First-principles data

According to RPBE, substitutional Ti on the Si site (Ti_{Si}) in NiSi (Pnma, No. 62) (remark: not checked against measurements) has a defect formation energy relative to the lowest-energy Ti site at the Ni-rich limit where a native defect becomes spontaneous of 0.00 eV, a defect formation energy relative to the lowest-energy Ti site at the Si-rich limit where a native defect becomes spontaneous of 1.99 eV and a ΔEf relative to the most stable Ti site (midpoint chemical potentials) of 0.12 eV.

At the RPBE level, substitutional Ti on the Si site (Ti_{Si}) in PtSi (Pnma, No. 62) (remark: not checked against measurements; the crystal distorts easily, so it may depend on the cell) shows a defect formation energy relative to the lowest-energy Ti site at the Pt-rich limit where a native defect becomes spontaneous of 0.46 eV, a defect formation energy relative to the lowest-energy Ti site at the Si-rich limit where a native defect becomes spontaneous of 1.62 eV and a ΔEf relative to the most stable Ti site (midpoint chemical potentials) of 1.04 eV.

According to RPBE, substitutional Ti on the Si site (Ti_{Si}) in RhSi (Pnma, No. 62) (remark: not checked against measurements) has a defect formation energy relative to the lowest-energy Ti site at the Rh-rich limit where a native defect becomes spontaneous of 0.00 eV, a defect formation energy relative to the lowest-energy Ti site at the Si-rich limit where a native defect becomes spontaneous of 2.58 eV and a ΔEf relative to the most stable Ti site (midpoint chemical potentials) of 0.00 eV.

According to RPBE, substitutional Ti on the Ni site (Ti_{Ni}) in NiSi₂ (Fm3̄m, No. 225) (remark: not checked against measurements; the real crystal may never be dilute in its defects) has a defect formation energy relative to the lowest-energy Ti site at the Ni-rich limit where a native defect becomes spontaneous of 1.57 eV, a defect formation energy relative to the lowest-energy Ti site at the Si-rich limit where a native defect becomes spontaneous of 0.17 eV and a ΔEf relative to the most stable Ti site (midpoint chemical potentials) of 0.82 eV.

At the PBEsol level, substitutional Ti on the Ni site (Ti_{Ni}) in Ni₂Al₃ (P3̄m1, No. 164) (remark: not checked against measurements) shows a defect formation energy relative to the lowest-energy Ti site at the Ni-rich limit where a native defect becomes spontaneous of 2.31 eV, a defect formation energy relative to the lowest-energy Ti site at the Al-rich limit where a native defect becomes spontaneous of 1.39 eV and a ΔEf relative to the most stable Ti site (midpoint chemical potentials) of 1.85 eV.

At the PBEsol level, substitutional Ti on the Ru site (Ti_{Ru}) in RuSi (Pm3̄m, No. 221) (remark: not checked against measurements; it's magnetic in only some functionals) shows a defect formation energy relative to the lowest-energy Ti site at the Ru-rich limit where a native defect becomes spontaneous of 2.38 eV, a defect formation energy relative to the lowest-energy Ti site at the Si-rich limit where a native defect becomes spontaneous of 0.00 eV and a ΔEf relative to the most stable Ti site (midpoint chemical potentials) of 0.82 eV.

According to RPBE, substitutional Ti on the Al site (Ti_{Al}) in CuAl (C2/m, No. 12) (the 2d Al site, cell with β = 125°) (remark: not checked against measurements) has a defect formation energy relative to the lowest-energy Ti site at the Cu-rich limit where a native defect becomes spontaneous of 0.30 eV, a defect formation energy relative to the lowest-energy Ti site at the Al-rich limit where a native defect becomes spontaneous of 0.83 eV and a ΔEf relative to the most stable Ti site (midpoint chemical potentials) of 0.43 eV.

According to RPBE, Ti on Al's site in RhAl (Pm-3m) (remark: not checked against measurements) has a defect formation energy relative to the lowest-energy Ti site at the Rh-rich limit where a native defect becomes spontaneous of 0.00 eV, a defect formation energy relative to the lowest-energy Ti site at the Al-rich limit where a native defect becomes spontaneous of 0.00 eV and a ΔEf relative to the most stable Ti site (midpoint chemical potentials) of 0.00 eV.

At the PBEsol level, substitutional Ti on the Si site (Ti_{Si}) in CoSi (P2₁3, No. 198) (remark: not checked against measurements) shows a defect formation energy relative to the lowest-energy Ti site at the Co-rich limit where a native defect becomes spontaneous of 0.00 eV, a defect formation energy relative to the lowest-energy Ti site at the Si-rich limit where a native defect becomes spontaneous of 0.42 eV and a ΔEf relative to the most stable Ti site (midpoint chemical potentials) of 0.00 eV.